HSE06 with spin–orbit coupling run on ilmenite sodium antimonate, valence-band holes (remark: The holes are so heavy that they may hop rather than move in bands, which the calculation assumes) finished: Seebeck coefficient at 600 K (doping 1e+18 per cm³) = 905 μV/K, Seebeck coefficient at 600 K (doping 1e+19 per cm³) = 707 μV/K, Seebeck coefficient at 600 K (doping 1e+20 per cm³) = 508 μV/K, Seebeck coefficient at 600 K (doping 1e+21 per cm³) = 311 μV/K
r2SCAN with spin–orbit coupling run on calcium dialuminate (CaAl4O7) (space group C2/c), valence-band holes finished: Seebeck coefficient at 600 K (doping 1e+18 per cm³) = 716 μV/K, Seebeck coefficient at 600 K (doping 1e+19 per cm³) = 518 μV/K, Seebeck coefficient at 600 K (doping 1e+20 per cm³) = 319 μV/K, Seebeck coefficient at 600 K (doping 1e+21 per cm³) = 110 μV/K